First-principles data

[DFT-r2SCAN] monoclinic NaLi₃Pa₂Se₆ (C2/m): calculated VBM–CBM gap = 0.6 eV